[r2SCAN+rVV10] LaAlO₃ (amorphous), reaction Al-O + HF → Al-F + H-O of one molecule with one Al-O bond, at one 1.76 Å bond picked for a low product, with the attacked Al bonded to 4 O, and the leaving O to 2 Al and 1 La at angles of 95° and 121° to the bond, before the molecule comes (remark: a learned potential made the glass): Bader charge on the attacked Al atom = 2.46 e, Bader charge of the leaving oxygen = -1.63 e
[r2SCAN+rVV10] Zr₂Al₂O₇ (amorphous), reaction Al-O + HCl → Al-Cl + H-O of one molecule with one Al-O bond, at one 1.85 Å bond picked for a low transition state, with the attacked Al bonded to 5 O, and the leaving O to 1 Al and 3 Zr at angles of 91°, 101° and 110° to the bond, in the product (remark: a learned potential made the glass; other bonds change too; the molecule falls apart with no barrier; the attacked bond doesn't fully break): Bader charge on the attacked Al atom = 2.51 e, Bader charge of the leaving oxygen = -1.43 e, Bader charge of the chlorine from the molecule = -0.80 e, Bader charge on the transferred H atom = 0.63 e
[r2SCAN+rVV10] amorphous Al3O3N, reaction Al-O + HBr → Al-Br + H-O of one molecule with one Al-O bond, at one 1.76 Å bond picked as typical, with the attacked Al bonded to 2 O and 2 N, and the leaving O to 3 Al at angles of 93° and 137° to the bond, with the molecule beside it, before it reacts (remark: a learned potential made the glass; other bonds change too): Bader charge on the attacked Al atom = 2.44 e, Bader charge of the leaving oxygen = -1.67 e, Bader charge of the bromine from the molecule = -0.20 e, Bader charge on the transferred H atom = 0.10 e
[r2SCAN+rVV10] Al₂SiO₅ (amorphous), reaction Al-O + HBr → Al-Br + H-O of one molecule with one Al-O bond, bare site, one typical 1.81 Å bond, target Al with 4 O neighbors, leaving O with 3 Al neighbors, angles to the bond 110° and 115° (remark: a learned potential made the glass): Bader charge on the attacked Al atom = 2.49 e, Bader charge of the leaving oxygen = -1.66 e
[r2SCAN+rVV10] AlN (amorphous), reaction Al-N + CH3OH → Al-OCH3 + H-N of one molecule with one Al-N bond, at one 1.83 Å bond picked for a low product, with the attacked Al bonded to 4 N, and the leaving N to 3 Al at angles of 116° and 136° to the bond, before the molecule comes (remark: a learned potential made the glass): Bader charge on the attacked Al atom = 2.42 e, Bader charge of the leaving nitrogen = -2.33 e